Calculated properties

PBEsol predicts that CeTeCl (space group P4/nmm) has a total magnetic moment per atom of 0.3 μB per atom.
PBEsol predicts that a (110) film of W2IrRh (about 8 Å thick, with Co for the outermost Rh) has a total magnetic moment per atom of 0.0 μB per atom.
PBEsol gives a thin film exposing the (10-11) face of Co-Pt compound CoPt<sub>4</sub> (approximately 7 Å thick, {733} in cubic notation, with iridium replacing the outermost platinum) a total magnetic moment per atom of 0.6 μB per atom.
r²SCAN predicts that a (100) slab of Ge₂Pd₂Tb (space group I4/mmm) (t_film = 4.2 Å) has a total magnetic moment per atom of 1.2 μB per atom.
HSE06 predicts that Ru3Ir2Co (space group P-3m1) has a total magnetic moment per atom of 0.6 μB per atom.
LDA gives the Fe-Co-Al compound FeCo<sub>4</sub>Al<sub>5</sub> (space group P4/mmm) a total magnetic moment per atom of 0.0 μB per atom.
MS-PBEl predicts that the (010) surface plane of MnFeB<sub>2</sub> (manganese iron boride) (space group Amm2) (8.7 Å thick film) has a total magnetic moment per atom of 1.1 μB per atom.
r²SCAN predicts that the (100) surface plane of Sr-Co-Ga compound SrCo<sub>2</sub>Ga<sub>2</sub> (space group I4/mmm) (6.2 Å thick film) has a total magnetic moment per atom of 0.5 μB per atom.
PBEsol gives the W-Rh-Ni compound WRhNi<sub>6</sub> (space group I4/mmm) a total magnetic moment per atom of 0.1 μB per atom.
vdW-DF-C09 predicts that the (100) surface plane of Ir-Co compound Ir<sub>3</sub>Co (space group Imm2) (4.0 Å thick film) has a total magnetic moment per atom of 0.6 μB per atom.
HSE06+D3(BJ) gives VS<sub>2</sub> (vanadium sulfide) (space group Cmcm) a total magnetic moment per atom of 0.3 μB per atom.
PBEsol gives the (100) surface plane of CuNb<sub>2</sub>O<sub>6</sub> (copper niobium oxide) (space group P-1) (14.6 Å thick film) (remark: not the ground state) a total magnetic moment per atom of 0.1 μB per atom.
PBEsol gives UOS(100) surface (space group P4/nmm) (3.7 Å thick film) a total magnetic moment per atom of 0.7 μB per atom.
PBEsol gives Y<sub>2</sub>V<sub>2</sub>O<sub>7</sub> (yttrium vanadium oxide) (space group C2/m) a total magnetic moment per atom of 0.2 μB per atom.
HSE06 gives the (101) surface plane of Fe<sub>8</sub>Si (iron silicide) (space group I4/mmm) (6.2 Å thick film) a total magnetic moment per atom of 2.6 μB per atom.
rVV10 predicts that a two-dimensional crystal of rhombohedral CrI<sub>3</sub> (number of layers: 2) has a total magnetic moment per atom of 0.8 μB per atom.
r²SCAN gives the Ti-V-Ga compound Ti<sub>4</sub>VGa<sub>3</sub> (space group I4/mcm) (remark: doubtful) a total magnetic moment per atom of 0.3 μB per atom.
r²SCAN gives the (010) surface of Fe2P2O7 (space group C2/m) (12.0 Å film) a total magnetic moment per atom of 0.7 μB per atom.
PBEsol predicts that CrRh3 (space group I4/mmm) has a total magnetic moment per atom of 0.3 μB per atom.
TM predicts that Cd<sub>2</sub>CuP<sub>2</sub>O<sub>8</sub> (space group P-1) has a total magnetic moment per atom of 0.1 μB per atom.
r²SCAN predicts that a thin film exposing the (10-10) face of Ta-Fe-Co compound Ta<sub>2</sub>Fe<sub>3</sub>Co (ca. 12 Å thick, in the ordered crystal's own setting, outermost Fe sites occupied by Ru) has a total magnetic moment per atom of 1.1 μB per atom.
MS-PBEl gives GeTiTe<sub>3</sub> (space group R-3) a total magnetic moment per atom of 0.1 μB per atom.
HISS gives the (101) surface of FeCo3Ga2 (space group P4/mmm) (10.8 Å film) a total magnetic moment per atom of 1.4 μB per atom.
PBEsol gives the (110) surface plane of PuSb<sub>2</sub> (plutonium antimonide) (space group Cmce) (4.3 Å thick film) a total magnetic moment per atom of 1.7 μB per atom.